Simulation summary

## 4H-SiC, Li on the Si site (LiSi), 4H polytype, quasi-cubic (k) Si site, neutral, 3 unpaired electrons, 1e20 defects/cm³
r2SCAN + T-matrix and Boltzmann transport results
remark: this method missed its lab check; leaves out scattering by the defect's spin or reorientation; the change in the bonds probably reaches beyond the atoms calculated
300 K lattice thermal conductivity k⊥c: 199 W/mK
κL ∥ c at 300 K: 173 W/mK

## 0.25 ML O(hcp)/Ru(0001)-(2×2), reacted H2Se (split into HSe (on Ru) and H (on Ru)), coverage 0.99 per nm²
r2SCAN on r2SCAN+rVV10 geometries results
remark: other products may be lower
work function Φ of the adsorbate/substrate system: 4.99 eV

## beta-Ga2O3 (C2/m), S on O's site next to interstitial Ga, charge +1, on the Ga site with 6 O at 1.94 to 2.08 Å and the O site with 3 Ga at 1.84 to 1.94 Å, atom: Ga with 3 O at 1.95 to 2.01 Å, 1 Ga at 2.23 Å and 1 S at 2.31 Å, part of the defect
DFT (r2SCAN) results
net Bader charge on Ga in the ground state: 1.29 e

## InAs (F4̄3m), Ti on In's site at the antiphase boundary on (110), after sliding sideways from the ideal structure, charge +1
DFT (r2SCAN) results
Bader charge of Ti at the site nearest the fault plane: 1.40 e
shortest interatomic distance from Ti at the site adjacent to the fault plane (closest site): 2.455 Å
Bader charge of Ti far from the fault: 1.55 e
Ti nearest-neighbour distance far from the fault plane: 2.491 Å

## a parallel bilayer of H-MoTe2 in AbA BcB stacking, at -2% biaxial strain, sites lettered from the bottom, anions in capitals
rev-vdW-DF2 results
remark: not checked against measurements
VBM relative to the vacuum level above: -5.007 eV
E_CBM − E_vac (top side): -4.077 eV

## freestanding anatase (I41/amd) TiO₂ (101) slab with 6 cation layers, bare
HSE06 on r2SCAN+rVV10 geometries results
remark: this method missed its lab check; the k-mesh can miss a band edge
IE from the bulk valence band edge (two-face mean): 8.47 eV

## HfO₂(1̄11) (monoclinic, clean surface), ordered monolayer of the carboxylic acid C12H22O2 (R-COOH → RCOO* + H*, R = undec-10-enyl, H* on a surface anion), 4.58 molecules per nm², 2 per cell
rev-vdW-DF2 results
remark: this kind of calculation missed its lab check
ML thickness (top atom of uncoated substrate to top atom of film, leaving out H): 12.3 Å

## amorphous In-Ga-Zn-O (In:Ga:Zn = 5:1:6), In atom (bonded to 5 O; 3.55 Å from the defect) at an O vacancy holding two H (charge 0; as two H on metals; the missing O was bonded to 1 In, 1 Ga and 1 Zn; nearest metals Zn at 1.9 Å, Ga at 1.9 Å, In at 2.3 Å, Zn at 3.4 Å and Zn at 3.5 Å)
HSE06 on r2SCAN geometries results
remark: such values missed their lab check, which had only other elements; a learned potential made the glass
¹¹⁵In quadrupolar coupling constant C_Q: 137 MHz

## amorphous In-Ga-Zn-O (In:Ga:Zn = 10:1:1), In atom (bonded to 4 O; 2.98 Å from the defect) at an O vacancy (charge +2; the missing O was bonded to 3 In; nearest metals In at 2.3 Å, In at 2.5 Å, In at 3.0 Å, In at 3.2 Å and In at 3.5 Å)
DFT (r2SCAN) results
remark: not checked against measurements; a learned potential made the glass; without the cell's charged background, about 0.2 eV higher per unit of positive charge; with the core hole its sign may differ
In 1s XPS binding energy shift (initial-state approximation) referenced to the mean of all In sites in the defect-free film: 0.67 eV
In 1s binding energy shift without final-state effects, relative to the same atom in the absence of the defect: 0.57 eV

## self-diffusion along the symmetric tilt grain boundary of hcp Ti (boundary plane (101̄1), tilt axis [12̄10])
DFT (PBEsol) results
remark: the same calculation in r2SCAN missed its lab check; not relaxed in its magnetic state
diffusion barrier of the Ti vacancy along [101̄2̄]: 1.20 eV

## NiSi (Pnma), Ag diffusion via vacancies, on Si's site, paired with a vacancy of Si, axes b < a < c
optB86b-vdW on r2SCAN geometries results
remark: not checked against measurements; an upper bound; activation energies built on it missed their lab check
migration energy along [010]: 1.35 eV
upper-bound activation energy for migration in three dimensions: 1.61 eV
highest saddle-point energy for solute jumps, relative to the most stable solute–vacancy pair: 0.41 eV

## bare, unpassivated (101̄0) AlN, S atom (in C2H5S; bonded to C, and to 2 Al of the surface) of reacted EtSH (split into C2H5S (on Al) and H (on N)), coverage 1.08 per nm²
PBEsol ΔSCF on r2SCAN+rVV10 geometries results
remark: not checked against measurements; other products may be lower
S 2p3/2 binding energy shift vs. S bound to H and C in gaseous EtSH: -2.11 eV